## zinc-blende GaAs (F-43m), P on Ga's site, charge +1, spin 1/2, about C3v symmetry, nucleus: As with 4 Ga at 2.45 to 2.47 Å, 4.0 Å from the atom with the most spin, mean of 3 alike
DD-PBE0 on HSE06 geometries results
quadrupole coupling eQVzz/h of ⁷⁵As: 14.2 MHz
net spin on the atom (in its Voronoi cell): 0.008 electrons

## wurtzite AlN (P63mc, no. 186), As substituting for N, charge +2, spin 1, about Cs symmetry, nucleus: As with 4 Al at 2.31 to 2.49 Å, part of the defect and with the most spin
HSE06 results
quadrupole coupling eQVzz/h of ⁷⁵As: -296 MHz
field-gradient asymmetry η: 0.03
net spin on the atom (in its Voronoi cell): 0.972 electrons
net s spin on the atom (in its PAW sphere): 0.011 electrons
net p spin on the atom (in its PAW sphere): 0.601 electrons
net d spin on the atom (in its PAW sphere): 0.004 electrons

## wurtzite GaN (P63mc, no. 186), vacancy–As defect pair (V_N–As_N), charge 0, spin 1/2, about Cs symmetry, nucleus: As with 4 Ga at 2.27 to 2.31 Å, part of the defect, 3.56 Å from the atom with the most spin
PBEsol on HSE06 geometries results
quadrupole coupling eQVzz/h of ⁷⁵As: 47.0 MHz
net spin on the atom (in its Voronoi cell): -0.002 electrons

## quartz (SiO2) (P3221, no. 154), B–As defect pair (B_Si–As_Si), charge -1, spin 1/2, about C1 symmetry, nucleus: As with 4 O at 1.75 to 1.89 Å, part of the defect and with the most spin
PBEsol on HSE06 geometries results
remark: this charge is never the stable one
quadrupole coupling eQVzz/h of ⁷⁵As: 71.1 MHz
net spin on the atom (in its Voronoi cell): 0.343 electrons

## diamond cubic Si (Fd-3m, no. 227), N–As defect pair (N_i–As_Si), charge +1, spin 1/2, about C1 symmetry, nucleus: As with 4 Si at 2.40 to 2.42 Å, part of the defect, 4.57 Å from the atom with the most spin
HSE06 results
remark: this charge is never the stable one
quadrupole coupling eQVzz/h of ⁷⁵As: -17.6 MHz
field-gradient asymmetry η: 0.55
net spin on the atom (in its Voronoi cell): 0.007 electrons
net p spin on the atom (in its PAW sphere): 0.003 electrons

## wurtzite ZnO (P63mc, no. 186), As substituting for O, charge 0, spin 1/2, about Cs symmetry, nucleus: As with 4 Zn at 2.33 to 2.35 Å, part of the defect and with the most spin
DD-PBE0 on HSE06 geometries results
quadrupole coupling eQVzz/h of ⁷⁵As: 264 MHz
net spin on the atom (in its Voronoi cell): 0.528 electrons

## C (Fd-3m, no. 227), As–vacancy pair (V_C–As_C), charge +1, spin 1, about D3d symmetry, nucleus: As with 6 C at 2.02 Å, part of the defect, 2.02 Å from the atom with the most spin
r2SCAN on HSE06 geometries results
quadrupole coupling eQVzz/h of ⁷⁵As: 56.5 MHz
net spin on the atom (in its Voronoi cell): -0.022 electrons

## monoclinic HfO2 (P21/c, no. 14), As substituting for O, charge 0, spin 1/2, on the O site with 3 Hf at a mean 2.08 Å, about C1 symmetry, nucleus: As with 4 Hf at 2.46 to 2.79 Å and 3 O at 2.59 to 2.79 Å, part of the defect and with the most spin
r2SCAN on HSE06 geometries results
remark: this charge is never the stable one
quadrupole coupling eQVzz/h of ⁷⁵As: 261 MHz
net spin on the atom (in its Voronoi cell): 0.559 electrons

## 4H-SiC, vacancy–As defect pair (V_C–As_Si), 4H polytype, charge +2, spin 1/2, on the hexagonal site of C and the hexagonal site of Si, about C3v symmetry, nucleus: As with 3 C at 1.95 Å, part of the defect and with the most spin
HSE06 results
quadrupole coupling eQVzz/h of ⁷⁵As: -74.8 MHz
field-gradient asymmetry η: 0.00
net spin on the atom (in its Voronoi cell): 0.225 electrons
net s spin on the atom (in its PAW sphere): 0.053 electrons
net p spin on the atom (in its PAW sphere): 0.122 electrons
net d spin on the atom (in its PAW sphere): -0.001 electrons

## monoclinic ZrO2 (P21/c, no. 14), As substituting for O, charge 0, spin 1/2, on the O site with 3 Zr at a mean 2.09 Å, about C1 symmetry, nucleus: As with 4 Zr at 2.49 to 2.83 Å and 3 O at 2.60 to 2.81 Å, part of the defect and with the most spin
HSE06 results
remark: this charge is never the stable one
quadrupole coupling eQVzz/h of ⁷⁵As: 266 MHz
field-gradient asymmetry η: 0.43
net spin on the atom (in its Voronoi cell): 0.565 electrons
net s spin on the atom (in its PAW sphere): 0.007 electrons
net p spin on the atom (in its PAW sphere): 0.326 electrons
net d spin on the atom (in its PAW sphere): 0.004 electrons